First-principles data

Q: What does r2SCAN+rVV10 on rescaled rev-vdW-DF2 geometries give for subsurface N_i beneath Co/Si-terminated CoSi(100) (weakest-bound of 4 N_ads per cell (5.1 nm⁻²) taken to its lowest-energy N_sub site ≤ 2.15 Å deep, the rest remaining N_ads) (remark: the same calculation in rev-vdW-DF2 missed its lab check on pure metals; the slab may have a lower magnetic state; magnetic, but relaxed without spin; reference state: metastable, as a structure with two adatoms bonded lies lower)?
A: The energy relative to adsorbed N is 0.53 eV.

Task: estimate the BEEF-vdW on rescaled rev-vdW-DF2 geometries result for subsurface interstitial N under the Si/Ti-terminated TiSi(210) surface (axes b < c < a, the most weakly bound atom of an adsorbed layer of 5.1 N atoms/nm² (5 per cell), with the others left on the surface, most stable site 2.15 to 4.3 Å deep) (remark: the same calculation in rev-vdW-DF2 missed its lab check on pure metals).
Answer: energy relative to adsorbed N 1.08 eV

Task: estimate the BEEF-vdW on rescaled rev-vdW-DF2 geometries result for subsurface interstitial N under the stepped Ir(211) surface (the most weakly bound atom of an adsorbed layer of 5.5 N atoms/nm² (4 per cell), with the others left on the surface, most stable site up to 2.15 Å deep) (remark: the same calculation in rev-vdW-DF2 missed its lab check on pure metals; reference state: metastable, as a structure with two adatoms bonded lies lower).
Answer: energy relative to adsorbed N 1.73 eV

Q: What does r2SCAN+rVV10 on rescaled rev-vdW-DF2 geometries give for subsurface N_i beneath Ni/Si-terminated NiSi(010) (axis convention b < a < c, 10.4 N atoms per nm² (6 per cell), most weakly bound atom in the most stable subsurface site at 2.15–4.3 Å, other atoms of the layer left on the surface) (remark: the same calculation in rev-vdW-DF2 missed its lab check on pure metals)?
A: The energy relative to adsorbed N is 1.54 eV.

Q: What does rev-vdW-DF2 give for Sc-terminated ScSi(010) with subsurface interstitial N (axes c < a < b, the most weakly bound atom of an adsorbed layer of 10.3 N atoms/nm² (6 per cell), with the others left on the surface, most stable site up to 2.15 Å deep) (remark: this method missed its lab check on pure metals)?
A: The energy relative to adsorbed N is 0.35 eV.

Q: What does BEEF-vdW on rescaled rev-vdW-DF2 geometries give for Si-terminated ZrSi₂(021) with subsurface interstitial N (axes c < a < b, the most weakly bound atom of an adsorbed layer of 9.8 N atoms/nm² (6 per cell), with the others left on the surface, most stable site up to 2.58 Å deep) (remark: the same calculation in rev-vdW-DF2 missed its lab check on pure metals; the layer reconstructs the surface, and other reconstructions may be lower; metastable, as a structure with one of the layer's atoms under the surface lies lower)?
A: The energy relative to adsorbed N is 0.21 eV.

Task: estimate the BEEF-vdW on rescaled rev-vdW-DF2 geometries result for N at a subsurface interstitial site of Cu(100) (weakest-bound of 3 N_ads per cell (5.1 nm⁻²) taken to its lowest-energy N_sub site ≤ 2.15 Å deep, the rest remaining N_ads) (remark: the same calculation in rev-vdW-DF2 missed its lab check on pure metals; reference state: metastable, as a structure with two adatoms bonded lies lower).
Answer: energy relative to adsorbed N 0.84 eV